First-principles data

Calculations on a complex of an O-site vacancy and a Ca substitutional on Hf (V(O)–Ca(Hf)) in monoclinic HfO₂ (P2₁/c, no. 14) (O site in a shell of 3 Hf, mean radius 2.08 Å, charge states 0 and -1 with net moments of 0 μB and 1 μB respectively, the -1 state being metastable) with DD-r2SCAN + one-dimensional multiphonon theory with HSE06 coupling (remark: from an extrapolated curve; such values missed their lab check badly, and real capture can be far faster) yield an electron-capture cross section of the 0 charge state at 300 K, direct multiphonon process of 4.3e-15 cm².
Calculations on a complex of an O-site vacancy and an Y substitutional on Hf (V(O)–Y(Hf)) in tetragonal HfSiO₄ (I4₁/amd, no. 141) (charge 0, spin 1/2, about Cs symmetry, nucleus: O with 1 Si at 1.62 Å and 2 Hf at 2.13 to 2.29 Å, 1.62 Å from the atom with the most spin, mean of 2 alike) with r2SCAN on HSE06 geometries (remark: this charge is never the stable one) yield an oxygen-17 quadrupole coupling constant (QCC) of -2.89 MHz and a Voronoi spin population of the atom of 0.057 electrons.
With harmonic transition-state theory on RPBE//rev-vdW-DF2, we obtain for the dissociation of adsorbed Ru(CO)₄ into adsorbed Ru(CO)₃ and CO on the Ru/Si-terminated (110) surface of CsCl-structured RuSi bearing 14.4 Si atoms per nm² (A = 0.97 nm²) (remark: an adsorbed state may be short-lived; may be too fast, as any rise to the separated fragments isn't counted) a log10(k_f/s⁻¹) at 200 °C of 5.6, a log10(k_f/s⁻¹) at 300 °C of 6.7 and a log10(k_f/s⁻¹) at 400 °C of 7.4.
Calculations on one Xe atom in regular-density glassy SiO₂ (structure created by bond switching) (at one cell's bottleneck, in a ring of 7 Si and 7 O atoms, centred 2.19 Å from the nearest atom of the undisturbed glass, closest contact Xe to O 2.77 Å) with transition-state theory on r2SCAN+rVV10 (remark: not checked against measurements; the glass is a bond-switching model; uncertain by an order of magnitude or more; a real film may be far more permeable) yield a log₁₀[P/(mol m⁻¹ s⁻¹ Pa⁻¹)] (that cell, dilute gas, 25 °C) of -69.6, a log₁₀[P/(mol m⁻¹ s⁻¹ Pa⁻¹)] (that cell, dilute gas, 200 °C) of -49.3, a log₁₀[P/(mol m⁻¹ s⁻¹ Pa⁻¹)] (that cell, dilute gas, 400 °C) of -39.0 and a log₁₀[P/(mol m⁻¹ s⁻¹ Pa⁻¹)] (that cell, dilute gas, 900 °C) of -28.6.
With harmonic transition-state theory on r2SCAN+rVV10//rev-vdW-DF2, we obtain for the reaction CH3NH* → CH3* + NH* on Al/Cu-terminated η2-CuAl(001) (axes b < c < a) (remark: the same calculation in rev-vdW-DF2 missed its lab check on barriers) a log10(k_f/s⁻¹) at 200 °C of -10.1, a log10(k_f/s⁻¹) at 300 °C of -5.9, a log10(k_f/s⁻¹) at 400 °C of -2.9 and a base-10 logarithm of the per-site reverse rate constant in s⁻¹ at 300 °C and unit coverages of -7.8.
Calculations on a complex of a Cl substitutional on O and an Al substitutional on Zr (Cl(O)–Al(Zr)) in baddeleyite (ZrO₂) (charge +1, spin 1/2, on the O site with 3 Zr at a mean 2.09 Å, about C1 symmetry, nucleus: O with 1 Al at 1.97 Å and 3 Zr at 2.18 to 2.60 Å, 2.65 Å from the atom with the most spin) with HSE06 (remark: this charge is never the stable one; the sign means little, as η is near 1) yield an oxygen-17 quadrupole coupling constant (QCC) of 1.50 MHz and a quadrupolar asymmetry parameter η_Q of 0.99.
Calculations on the reaction Al(EtCp)(CH3)* → Al(CH3)* + (EtCp)* on Al-terminated Ni2Al3(10-11) with rev-vdW-DF2 (remark: this method puts whole depositions too far uphill; an adsorbate's ring lies on the surface, and has nearly left its metal) yield a ΔE_r (each adsorbed species calculated separately) of -0.94 eV.
Calculations on the transformation of Si(CH₃)₂(OSiH₃)(CH₂CH₂CF₃) + H₃PO₄ into Si(CH₃)₂(CH₂CH₂CF₃)(OP(O)(OH)₂) + SiH₃(OH) with H2O as the solvent (1 M undissociated species in pure water, implicit solvent only) with ωB97M-V/C-PCM//B3LYP-D4 (remark: checked against only a few measurements) yield a Gibbs free energy change for the reaction at 25 °C of 11.4 kJ mol⁻¹.
Calculations on Al on Si's site next to Al on Si's site in Si2N2O (Cmc21) (charge 0, spin 1, about C1 symmetry, nucleus: N with 1 Si at 1.73 Å and 2 Al at 1.86 to 1.87 Å, with the most spin) with r2SCAN on HSE06 geometries (remark: in a test radical the isotropic part was over 25% off the all-electron value) yield a ¹⁴N isotropic hyperfine coupling constant of 22.2 MHz and a dipolar hyperfine coupling T of ¹⁴N (A∥ = A_iso + 2T) of 18.0 MHz.
With PBEsol on HSE06 geometries, we obtain for Te on Si's site next to Te on Si's site in diamond cubic Si (Fd-3m) (charge +1, spin 1/2, about C3v symmetry, nucleus: Si with 4 Si at 2.34 to 2.36 Å, 5.75 Å from the atom with the most spin, mean of 3 alike) (remark: probably depends on the cell's size; the isotropic part lacks core polarization) a ²⁹Si Fermi contact term of -17.8 MHz and a ²⁹Si anisotropic HFCC A_aniso (A∥ = A_iso + 2A_aniso) of -0.38 MHz.
With RPBE//rev-vdW-DF2, we obtain for HI on EtCp-precovered Ru(0001) (1.9 EtCp/nm²) (A = 1.59 nm²) (remark: the same calculation in rev-vdW-DF2 missed its lab check on clean surfaces) an adsorption energy (negative values indicate binding) of 0.14 eV.
With LAK with a full core hole on r2SCAN geometries, we obtain for an O atom (of a hydroxyl; neighbours Zn at 2.04 Å (which has 5 O), In at 2.23 Å (5 O), In at 2.36 Å (6 O); H at 0.992 Å; 0.99 Å from the defect) at interstitial H (charge +1; as a hydroxyl; nearest metals Zn at 2.4 Å, In at 2.6 Å, Zn at 2.7 Å, In at 2.7 Å and In at 2.8 Å) in amorphous In-Zn oxide (In:Zn = 5:1) (1 eV broadening, energy scale calibrated to ZnO's measured peak) (remark: such values missed their lab check; a learned potential made the glass) an oxygen K-edge XAS onset (0.25 Mb cross-section threshold) of 533.34 eV, a center of mass of the O K-edge XAS spectrum between 528 and 548 eV of 539.39 eV and an O K-edge NEXAFS peak energy (sole peak) of 538.7 eV.
Calculations on a C atom (in CH3Al; bonded to 3 H and Al) of reacted AlMe3 (split into CH3Al (on O), CH3 (on O) and CH3CuO (with CuO from the slab, with no bond to the surface)) on Cu₂O(111) (clean surface) (θ = 0.81 nm⁻²) with PBEsol ΔSCF on r2SCAN+rVV10 geometries (remark: not checked against measurements; another termination may be more stable; the surface is metastable, as it has a lower form; includes a rearrangement of the slab; other products may be lower) yield a C 1s core-level shift (CLS) referenced to C coordinated by 3 H and Al in the free AlMe3 molecule of -0.70 eV.
With RPBE on r2SCAN geometries, we obtain for vacancy-mediated vanadium diffusion in tetragonal Ti₂N (P4₂/mnm, no. 136) (Ti-site species + V_Ti pair, chemical-potential range cut off by elemental precipitation or spontaneous vacancies, stability against other compounds not imposed) (remark: the same calculation in r2SCAN missed its lab check; diffusion in real samples may be far faster) an E_a for diffusion, equilibrium c_v, Ti-rich of 6.01 eV and an E_a for diffusion, equilibrium c_v, N-rich of 4.23 eV.
Calculations on aqueous-phase B–O hydrolysis of the borosilicate glass model B(OH)₂–OSi(OH)₃ with H₃O⁺ as the acid (4 additional explicit water molecules, 1 M etchant, associative pathway, not the lowest path found) with PBE0-D3(BJ)/SMD//B3LYP-D4 (remark: this method missed its lab check; probably too high, as the hydronium must stay beside the bond) yield a ΔG‡ at 25 °C (maximum rise in G from the reactants or any prior minimum) of 62.6 kJ mol⁻¹.
With ωB97M-V/SMD//B3LYP-D4, we obtain for the aqueous cleavage of the Si-N bond of Si(NHSiH3)2(NH2)-NHSiH3 (a cluster model of silicon nitride) by HF with H3PO4 (3 further explicit waters, etchant at 1 mol/L, its parts already together, associative path) (remark: this method missed its lab check) a reactant complex (RC) electronic energy relative to infinitely separated reactants of -73.0 kJ mol⁻¹, a relative electronic energy of TS1 (Si–F formation and H transfer, separated reactants set to zero) of -58.1 kJ mol⁻¹, an electronic energy of adduct IM1 with respect to the separated reactants of -125.0 kJ mol⁻¹, an electronic energy of TS2 (H transfer) relative to the separated reactants of -117.6 kJ mol⁻¹, an electronic energy of the addition intermediate Int2 relative to the separated-reactant asymptote of -133.7 kJ mol⁻¹ and an electronic energy ΔE of the third TS (rupture of the Si–N bond) measured from the isolated reactants of -106.3 kJ mol⁻¹.
With r2SCAN ΔSCF on r2SCAN+rVV10 geometries, we obtain for an In atom (in C2H6In; bonded to 2 C, and to 2 Ge of the surface) of the adsorbed product of the step InMe3 → InMe2* + Me* on p(2×2) asymmetric-dimer reconstruction of clean Ge(100) (θ = 0.78 nm⁻²) (remark: not checked against measurements; the product may have lower forms) a XPS chemical shift of In 3d5/2 referenced to In bound to 3 C in gaseous In(CH3)3 of -1.89 eV, an initial-state contribution to the In 3d5/2 core-level shift relative to In bonded to 3 C in gaseous InMe3 of 0.57 eV and a final-state relaxation contribution to the In 3d5/2 XPS shift relative to In bonded to 3 C in the gas-phase InMe3 molecule of -2.46 eV.
With G0W0@ωB97X-D3(BJ)//ωB97X-D3(BJ), we obtain for gaseous Ge(O)H (name: hydridooxogermanium) (remark: not checked against measurements) an E_B of occupied level 1 (numbered from the HOMO, degenerate levels grouped) of 9.9 eV, an E_B of occupied level 2 (numbered from the HOMO, degenerate levels grouped) of 10.8 eV, an E_B of occupied level 3 (numbered from the HOMO, degenerate levels grouped) of 11.3 eV, an E_B of occupied level 4 (numbered from the HOMO, degenerate levels grouped) of 11.8 eV, an E_B of occupied level 5 (numbered from the HOMO, degenerate levels grouped) of 12.3 eV and an E_B of occupied level 6 (numbered from the HOMO, degenerate levels grouped) of 13.4 eV.
With r2SCAN, we obtain for an In atom (bonded to 6 O; 2.84 Å from the defect) at interstitial H (charge +1; as a hydroxyl; nearest metals In at 2.6 Å, Zn at 2.7 Å, In at 2.8 Å, Zn at 2.9 Å and In at 3.0 Å) in amorphous In-Ga-Zn oxide (In:Ga:Zn = 1:2:1) (remark: such values missed their lab check, which had only other elements; a learned potential made the glass) a ¹¹⁵In quadrupole coupling C_Q (eQV_zz/h) of 94 MHz and a η_Q of 0.67.
Calculations on a complex of an O-site vacancy and a Hf substitutional on La (V(O)–Hf(La)) in hexagonal La₂O₃ (P3̄m1, no. 164) (charge 0, spin 1/2, on the O site with 4 La at a mean 2.39 Å, about Cs symmetry, nucleus: La with 7 O at 2.37 to 2.88 Å, 3.75 Å from the atom with the most spin, mean of 2 alike) with r2SCAN on HSE06 geometries (remark: this charge is never the stable one) yield a Voronoi spin population of the atom of 0.040 electrons.
Calculations on a complex of an O interstitial and a Hf substitutional on Al (Oᵢ–Hf(Al)) in α-Al₂O₃ (R3̄c, no. 167) (charge +2, spin 1/2, about C1 symmetry, nucleus: O with 1 O at 1.35 Å, 1 Al at 1.78 Å and 1 Hf at 2.45 Å, part of the defect and with the most spin) with r2SCAN on HSE06 geometries (remark: the sign means little, as η is near 1) yield an oxygen-17 quadrupole coupling constant (QCC) of -14.7 MHz.
With r2SCAN+rVV10//rev-vdW-DF2, we obtain for the reaction HN(CH3)2* → N(CH3)2* + H* on Si/Ti-terminated Ti5Si3(0001) (remark: not checked against measurements; run without spin, with rev-vdW-DF2's change with spin added; the program warned about an electronic state) a ΔE_r (each adsorbed species calculated separately) of -1.74 eV.
Calculations on the reaction Zr(CH3C(CH2)CH3)CpCl2* → ZrCpCl2* + CH3C(CH2)CH3* on Al-terminated D023-ZrAl3(110) with harmonic transition-state theory on RPBE//rev-vdW-DF2 (remark: a bond is so stretched that an adsorbate may be little more than its pieces) yield a log10(k_f/s⁻¹) at 200 °C of 11.5, a log10(k_f/s⁻¹) at 300 °C of 11.7 and a log10(k_f/s⁻¹) at 400 °C of 11.9.
Calculations on the gas-phase ion-pair formation e⁻ + PdCl2(cod) → PdCl2⁻ + cod⁺ + e⁻ (cod: 1,5-cyclooctadiene) with r2SCAN-D4//ωB97X-D3(BJ) (remark: not checked against measurements) yield a minimum energy thermochemically required for the reaction at 0 K of 7.47 eV.